First-principles data

Crystal & Space group & System & Theory & Remark & Result \\
\hline
rhombohedral Na2CdMnCl6 & R3 & neutral Mn_i, 30-atom supercell & PBEsol+DMFT & - & largest lasting moment of a d shell in the paramagnet 4.871 μB; largest instantaneous moment of a d shell 4.884 μB \\
Ba2Cu3BiO6 & P4/mmm & (101) surface, 3.7 Å film & PBEsol+DMFT & doubtful: the run may have ended in a false, metastable or unconverged electronic or spin state & largest lasting moment of a d shell in the paramagnet 0.005 μB; largest instantaneous moment of a d shell 0.211 μB; mass enhancement of the quasiparticles 1.000 \\
(100)-oriented tetragonal MnFeSn4 surface & I422 & film thickness 6.5 Å & PBEsol+DMFT & - & largest lasting moment of a d shell in the paramagnet 3.335 μB; largest instantaneous moment of a d shell 3.504 μB \\
monoclinic Ni4ZnAl & C2/m & - & PBEsol+DMFT & - & largest lasting moment of a d shell in the paramagnet 0.111 μB; largest instantaneous moment of a d shell 0.970 μB; mass enhancement of the quasiparticles 1.514 \\
ScMn2Al5 & I4/mmm & neutral Sc vacancy, 32-atom cell & PBEsol+DMFT & - & largest lasting moment of a d shell in the paramagnet 2.680 μB; largest instantaneous moment of a d shell 3.054 μB \\
La2Pd2PAsO2 & P4mm & Sn substituting for As, 1 in 4 & PBEsol+DMFT & - & largest lasting moment of a d shell in the paramagnet 0.035 μB; largest instantaneous moment of a d shell 0.793 μB \\
rhombohedral Ti4CrC2N3 & R3m & - & PBEsol+DMFT & - & largest lasting moment of a d shell in the paramagnet 2.252 μB; largest instantaneous moment of a d shell 2.663 μB \\
tetragonal BaMn2As2O & P4/mmm & - & PBEsol+DMFT & - & largest lasting moment of a d shell in the paramagnet 3.674 μB; largest instantaneous moment of a d shell 3.835 μB \\